DFT results

the gas-phase reaction As(NEt2)3 → As(NEt2)2 + NEt2
functional: PBE0-D3(BJ)
As-N internuclear distance to the outgoing ligand in the undissociated reactant: 1.868 angstrom
Σ(Wiberg-Mayer bond orders) to the leaving ligand: 0.84
relaxed force constant of the dissociating bond: 277 N/m
Bader charge of the leaving ligand in the reactant: -0.48 e
unrelaxed electronic dissociation energy: 276 kJ/mol

the gas-phase reaction AsMe2(NH2) → AsMe2 + NH2
functional: PBE0-D3(BJ)
As-N internuclear distance to the outgoing ligand in the undissociated reactant: 1.856 angstrom
Σ(Wiberg-Mayer bond orders) to the leaving ligand: 0.93
relaxed force constant of the dissociating bond: 279 N/m
Bader charge of the leaving ligand in the reactant: -0.50 e
unrelaxed electronic dissociation energy: 299 kJ/mol

the gas-phase reaction AsCl2(NiPr2) → AsCl2 + NiPr2
functional: PBE0-D3(BJ)
As-N internuclear distance to the outgoing ligand in the undissociated reactant: 1.787 angstrom
Σ(Wiberg-Mayer bond orders) to the leaving ligand: 1.04
relaxed force constant of the dissociating bond: 385 N/m
Bader charge of the leaving ligand in the reactant: -0.40 e
unrelaxed electronic dissociation energy: 274 kJ/mol

gas-phase reaction AsH2(NCO) → AsH2 + NCO
functional: PBE0-D3(BJ)
As-N internuclear distance to the outgoing ligand in the undissociated reactant: 1.851 angstrom
Σ(Wiberg-Mayer bond orders) to the leaving ligand: 0.82
relaxed force constant of the dissociating bond: 278 N/m
Bader charge of the leaving ligand in the reactant: -0.61 e
unrelaxed electronic dissociation energy: 325 kJ/mol

gas-phase reaction AsH2(NEt2) → AsH2 + NEt2
functional: PBE0-D3(BJ)
As-N internuclear distance to the outgoing ligand in the undissociated reactant: 1.851 angstrom
Σ(Wiberg-Mayer bond orders) to the leaving ligand: 0.93
relaxed force constant of the dissociating bond: 286 N/m
Bader charge of the leaving ligand in the reactant: -0.46 e
unrelaxed electronic dissociation energy: 238 kJ/mol